Computed values

r2SCAN+rVV10 run on Ti7C4Bi3 [Immm] finished: volumetric mass density = 7.43 g cm⁻³, atomization energy per atom = 5.91 eV per atom, DOS at EF = 0.457 per eV per atom
r²SCAN run on NiZrB2 [Cmcm] finished: volumetric mass density = 6.91 g cm⁻³, formation energy with respect to competing phases = 44 meV atom⁻¹, atomization energy per atom = 6.47 eV per atom, DOS at EF = 0.29 per eV per atom